{"formula": "clean Cu(111) surface after addition of 1.5 Br/nm²", "case": "recoil ejection of CuBr from the surface, kick along the outward normal to the group CuBr as a whole with ligands that it shared with its neighbours, which has 9 Cu-Cu and 2 Br-Cu bonds to the surface and whose Cu lies 2.02 Å below the highest atom, 0.66 nm² cell at 0 K, one trajectory after a recoil of 5.29 eV", "xc": "r2SCAN molecular dynamics", "force pulling the CuBr back (at 21.85 fs) [eV/Å]": 1.67, "force pulling the CuBr back (at 43.33 fs) [eV/Å]": 1.59, "force pulling the CuBr back (at 65.67 fs) [eV/Å]": 1.72, "force pulling the CuBr back (at 90.84 fs) [eV/Å]": 1.60, "force pulling the CuBr back (at 120.77 fs) [eV/Å]": 1.36, "force pulling the CuBr back (at 163.38 fs) [eV/Å]": 1.02}